Computed values

Formula  Symmetry  Method  Remark  Formation energy from the elements [eV atom⁻¹]
Rb2BiIO6  Fm-3m  DFT (LDA)  -  -1.30
CsCdP  No. 194  PET-OMat-S (machine-learned potential)  -  -0.32
SrAl2H2  No. 164  hybrid DFT (HSE06)  -  -0.35
KMgP  No. 129  r2SCAN+rVV10  -  -0.81
In4N2PSb  No. 8  SevenNet-l3i5 (machine-learned potential)  -  0.18
Sn3Ge2Si  No. 156  PET-OMat-S (machine-learned potential)  -  0.08
NiSnSb  No. 216  hybrid DFT (HSE06)  -  -0.13
Ga3PAs2  No. 156  DFT (r2SCAN)  -  -0.47
CoNiGeSi3  R3m  vdW-DF2  -  -0.04
Mg5S4Te  No. 160  MACE-MPA-0+D3(BJ) (machine-learned potential)  -  -1.33
Ti2Au3  No. 129  hybrid DFT (HSE06)  -  -0.45
YPd2Zn  No. 225  BLYP  -  -0.79
LaCuP2  No. 119  DFT (PBEsol)  -  -0.92
SrCa3Ag6In2  No. 160  optB88-vdW  -  -0.35
HfTiAl6  No. 187  r2SCAN+D3(BJ)  -  -0.35
GeSi13  No. 160  DFT (LDA)  doubtful: it includes the strain energy of another functional's geometry  0.01